Calculated properties

Compound & Symmetry & Method & Remark & TaNbN2–TaNbC2 mixing energy (P-6m2 endmembers as reference) [meV atom⁻¹] \\
\hline
Ta2Nb2CN3 & P3m1, #156 & TPSS & doubtful: it includes the strain energy of another functional's geometry & -23.90 \\